{"compound": "bare W(110) versus amorphous Si3N4 with 4.3 NH2 and 4.3 NH per nm²", "system": "initial uptake of bis(ethylbenzene)molybdenum after the inhibitor acetic acid (100 Pa; a full layer wherever it stays), precursor at 10 Pa", "method": "transition-state theory on r²SCAN+rVV10 (no better than guessing on published processes)", "remark": "this method missed its lab check on sticking probabilities; first steps on ideal surfaces, not a film's selectivity; one patch of a glass that a learned potential made; the slab has a lower form; this approach missed its lab check on selectivity; uptake on Si3N4 is rough; uptake on W(110) is rough", "log10 of the uptake rate on W(110) over that on Si3N4 (150 °C)": 6.3, "log10 of the uptake rate on W(110) over that on Si3N4 (250 °C)": 5.1, "log10 of the uptake rate on W(110) over that on Si3N4 (350 °C)": 4.3}